DFT results

r²SCAN run on AlFe4Si3 [#123], neutral missing iron atom, iron chemical potential at its upper limit finished: E_f = 1.3 eV
PBEsol run on NbYNa4O6 [#5], neutral missing niobium atom, niobium chemical potential at its upper limit finished: E_f = 15.3 eV
r2SCAN+rVV10 run on Ba4Sb2Te [#62], neutral missing tellurium atom, tellurium chemical potential at its upper limit finished: E_f = 4.7 eV
r²SCAN run on Bi3Ba7KSe3 [#146], neutral missing selenium atom, selenium chemical potential at its upper limit finished: E_f = 5.0 eV
r2SCAN+rVV10 run on Al16Zn8Li16Se39 [#1], neutral missing zinc atom, zinc chemical potential at its upper limit finished: E_f = 0.2 eV
r²SCAN run on silver β-alumina (Al11AgO17), neutral missing oxygen atom, oxygen chemical potential at its upper limit finished: E_f = 5.8 eV
r2SCAN+rVV10 run on Bi3Sr8SbTe2 [#6], neutral missing tellurium atom, tellurium chemical potential at its upper limit finished: E_f = 4.1 eV
r2SCAN+rVV10 run on Ta2MnAg3Cs6Te12 [#70], neutral missing silver atom, silver chemical potential at its upper limit finished: E_f = 1.2 eV
r²SCAN run on HfTiPd6 [P63/mmc], neutral Pd vacancy, Pd-rich finished: E_f = 2.1 eV
r2SCAN+rVV10 run on AlGaIn4Li2Sb4Te4 [#111], neutral missing indium atom, indium chemical potential at its upper limit finished: E_f = 3.0 eV
r²SCAN run on RhNi2Y3As3 [#63], neutral missing yttrium atom, yttrium chemical potential at its upper limit finished: E_f = 4.5 eV
r²SCAN run on Cu3POSe3 [#8], neutral missing copper atom, copper chemical potential at its upper limit finished: E_f = -0.5 eV
r²SCAN run on Ga2BeO4 [#227], neutral missing oxygen atom, oxygen chemical potential at its upper limit finished: E_f = 5.2 eV
r²SCAN run on Cu2La2SrO7 [#139], neutral missing oxygen atom, oxygen chemical potential at its upper limit finished: E_f = 0.5 eV
r2SCAN+rVV10 run on IrLa2Si3 [#70], neutral missing lanthanum atom, lanthanum chemical potential at its upper limit finished: E_f = 5.2 eV
r2SCANh run on VBeLiO4 [#82], neutral missing oxygen atom, oxygen chemical potential at its upper limit finished: E_f = 5.6 eV